First-principles data

A surface Rh atom (bonded to H and 9 Rh, and to C of the adsorbate; 0.1 Å above the adsorbate-free surface's top heavy atom) beside the adsorbed product of the step OMe* → O* + CH3* (earlier: OMe is adsorbed alone) on bare Rh(111) (coverage 1.01 per nm²) was studied in RPBE ΔSCF on r2SCAN+rVV10 geometries (remark: the product may have lower forms), where its Rh 3d5/2 binding energy (referenced to the Fermi level, calibrated to one measured line) equals 306.91 eV and its Rh 3d5/2 relative binding energy (substrate line set to zero) equals -0.31 eV.